DFT results

WNi6Sn intermetallic [P4/mmm] was studied in GGA-PBEsol, where its bulk elastic modulus equals 218 GPa.
the titanium tin telluride TiSn2Te6 [P-31m] was studied in rVV10 (remark: doubtful: it relaxed to a cell whose proportions differ from the given one's by over 8%), where its bulk elastic modulus equals 38 GPa.
Cs4BeSb2 [R-3m] was studied in MACE-MPA-0 (machine-learned potential), where its bulk elastic modulus equals 12 GPa.
Within HSE, TiZnAl intermetallic [P-6m2] is found to have a bulk elastic modulus of 118 GPa.
BaCu2InSn intermetallic [I-4m2] was studied in GGA-PBEsol, where its bulk elastic modulus equals 60 GPa.
Ru2SiP [P4/mmm] was studied in GGA-PBEsol, where its bulk elastic modulus equals 271 GPa.
the silver lithium indium selenide AgLiIn2Se4 [I-4] was studied in GGA-PBEsol, where its bulk elastic modulus equals 41 GPa.
Within GGA-PBEsol, PtIn4 intermetallic [Pm-3m] is found to have a bulk elastic modulus of 64 GPa.
Within PET-OMat-S (machine-learned potential), Mg2HfZr7Zn2 intermetallic [I4mm] is found to have a bulk elastic modulus of 70 GPa.
Within GGA-PBEsol, YInSSe [R3m] is found to have a bulk elastic modulus of 38 GPa.
the nickel tungsten telluride NiWTe [P3m1] was studied in r2SCAN+rVV10, where its bulk elastic modulus equals 124 GPa.
KMg4Bi3 intermetallic [R-3m] was studied in GGA-PBEsol, where its bulk elastic modulus equals 26 GPa.
CaSnSe2 [P4/mmm] was studied in DFT-LDA, where its bulk elastic modulus equals 59 GPa.
Within vdW-DF3-opt1, Cu7Ge [Fm-3m] is found to have a bulk elastic modulus of 158 GPa.
In4BiSb3 [P-43m] was studied in GGA-PBEsol, where its bulk elastic modulus equals 41 GPa.
the calcium silver nitride CaAgN [P42/mmc] was studied in GGA-PBEsol, where its bulk elastic modulus equals 87 GPa.
Within GGA-PBEsol, Zr3IrRhNiAl3 [P-6] is found to have a bulk elastic modulus of 162 GPa.
the barium indium phosphide BaIn2P2 [R-3m] was studied in PET-OMat-S+D3(BJ) (machine-learned potential), where its bulk elastic modulus equals 52 GPa.
Within MACE-MPA-0 (machine-learned potential), the titanium hafnium carbide Ti4HfC4 [I4/m] is found to have a bulk elastic modulus of 225 GPa.
Within rVV10, In3GaS4 [R3m] is found to have a bulk elastic modulus of 32 GPa.
Within MACE-MPA-0+D3(BJ) (machine-learned potential), Be2SeTe [I-42d] is found to have a bulk elastic modulus of 79 GPa.
Within GGA-PBEsol, Au2SbSn [Pm] is found to have a bulk elastic modulus of 97 GPa.
Within GGA-PBEsol, the nickel nitride Ni8N [Fm-3m] is found to have a bulk elastic modulus of 230 GPa.
Zn5CdS2Se4 [P1] was studied in Stillinger-Weber (force field), where its bulk elastic modulus equals 73 GPa.
In experiments on ZrGeO4 (I41/a), the bulk modulus is 238 GPa. Within GGA-PBEsol, ZrGeO4 [Cmmm] is found to have a bulk elastic modulus of 218 GPa.
Within PET-OMat-S (machine-learned potential), TaNi5 intermetallic [Cmmm] is found to have a bulk elastic modulus of 206 GPa.
the molybdenum rhenium silicide MoReSi [P-62m] was studied in PET-OMAD-S (machine-learned potential), where its bulk elastic modulus equals 266 GPa.
SnGe2Si7 [R3m] was studied in GGA-PBEsol, where its bulk elastic modulus equals 79 GPa.
Within BEEF-vdW, MgCd4S5 [I-4m2] is found to have a bulk elastic modulus of 51 GPa.
Within GGA-PBEsol, MgAu2SiSe2Te2 [C2] is found to have a bulk elastic modulus of 26 GPa.
Cs5CuSb2 [R-3m] was studied in PET-OMat-S+D3(BJ) (machine-learned potential), where its bulk elastic modulus equals 14 GPa.
Within MACE-MPA-0 (machine-learned potential), Ga3InP2Sb2 [C2] is found to have a bulk elastic modulus of 58 GPa.